Computed values

compound & space group & case & functional & remark & result \\
\hline
TiPt3 & I4/mmm & on the lattice of TiAl3 & r2SCAN & - & resistivity times mean free path, ρλ (in the basal plane) 13.38 10⁻¹⁶ Ω m²; resistivity times mean free path, ρλ (along c) 13.70 10⁻¹⁶ Ω m² \\
BaSrMgMoO6 & F-43m & - & r2SCAN & - & static dielectric constant 27.8 \\
Cu6InSn & Fm-3m & on the lattice of Ag6InSn & MS2 & - & density of states within about 0.2 eV of the Fermi level 0.360 states/eV per atom \\
IrBiSe & P213 & on the lattice of IrBiS & DD-PBE0+SOC & - & computed band gap 0.82 eV \\
Ta2NbC3 & P4/nmm & - & PET-OMat-S (machine-learned potential) & - & elastic constant C44 133.6 GPa; Poisson's ratio (Hill average) 0.264; longitudinal speed of sound in a polycrystal 6.671 km/s; transverse speed of sound in a polycrystal 3.778 km/s; elastic Debye temperature 557.5 K \\
Ag2SrGeCl6 & R3 & - & WC & - & formation energy -1.34 eV/atom \\
LuScV2O8 & I-4 & - & r2SCAN+D3(BJ)-ATM & - & mean electronic relative permittivity 5.213; long-wavelength refractive index (mean over directions) 2.283; birefringence (extraordinary less ordinary index) -0.139 \\
SrNaN & Cmcm & - & PBEsol+D3(BJ) & doubtful: it includes the strain energy of another functional's geometry & formation energy -0.10 eV/atom \\